First-principles data

crystal, case, theory, remark, formation energy at charge +1 [eV], formation energy at charge -1 [eV]
N on O's site in amorphous In-Ga-Zn oxide (In:Ga:Zn = 1:3:2), "at an O site originally bonded to Ga at 1.87 Å, Ga at 1.87 Å, Ga at 1.88 Å, Fermi level at the conduction band minimum, against ½N2 and ½O2", DD-PBE0, "a learned potential made the glass; not checked against measurements, and a related check on crystals missed; one site in one model", 6.85, 3.01